Computed values

With r2SCAN+D3(BJ), we obtain for Nb₄Si₃GeTe₄ (space group I4̄2m) a density of states within about 0.4 eV of the Fermi level of 0.447 states/eV per atom.
Calculations on Zr₂Ta₂AgAu (space group P4mm) with rVV10 yield a density of states within about 0.4 eV of the Fermi level of 0.852 states/eV per atom.
Calculations on Yb₃LuCo₈ (space group P4̄m2) with GGA-PBEsol (remark: doubtful) yield a density of states within about 0.4 eV of the Fermi level of 2.309 states/eV per atom, a spin polarisation near the Fermi level of -58.00 % and an energy of mixing from YbCo2 and LuCo2 in the Fd-3m structure of 1.489 meV/atom.
Calculations on PtAu₂ (space group P3̄m1) with r²SCAN yield a density of states within about 0.4 eV of the Fermi level of 0.397 states/eV per atom and a highest zone-centre vibration of the computed cell of 164.3 cm⁻¹.
Calculations on Ti5NbC3 (space group P31m) with r²SCAN yield a density of states within about 0.4 eV of the Fermi level of 0.746 states/eV per atom, a highest zone-centre vibration of the computed cell of 651.6 cm⁻¹ and an energy of mixing from Nb2C and Ti2C in the P-3m1 structure of 1.082 meV/atom.
Calculations on TaNbCo₄Al₆ (space group I4/mmm) ((100) biaxial strain, ε = +1%) with HSE yield a density of states within about 0.4 eV of the Fermi level of 0.317 states/eV per atom, an energy relative to the unstrained cell of 2.461 meV/atom and a mean in-plane stress, positive in tension of 3.068 GPa.
With rVV10, we obtain for CSi₃ (space group P2/m) a density of states within about 0.4 eV of the Fermi level of 0.146 states/eV per atom.
With GGA-PBEsol, we obtain for LaZnGa (space group Imm2) a density of states within about 0.4 eV of the Fermi level of 0.590 states/eV per atom, a shear modulus (Hill average) of 42.61 GPa, a Young's modulus (Hill average) of 104.0 GPa, a highest zone-centre vibration of the computed cell of 193.5 cm⁻¹, a Poisson's ratio (Hill average) of 0.220 and a longitudinal speed of sound in a polycrystal of 4.111 km/s.
Calculations on SiGe₂P₃ (space group P1̄) with PBEsol+D3(BJ) yield a density of states within about 0.4 eV of the Fermi level of 0.129 states/eV per atom and an energy of mixing from SiP and GeP in the R-3m structure of 2.696 meV/atom.
With BEEF-vdW, we obtain for ScIrRhGa (space group I-4m2) a density of states within about 0.4 eV of the Fermi level of 0.285 states/eV per atom.
Calculations on Nb₂Au (space group P1̄) with OFR2 yield a density of states within about 0.4 eV of the Fermi level of 0.905 states/eV per atom.
With r²SCAN, we obtain for MnFeSi₄ (space group P4/mmm) a density of states within about 0.4 eV of the Fermi level of 0.371 states/eV per atom, a spin polarisation near the Fermi level of -14.96 % and a largest spin moment on one atom of 0.760 μB.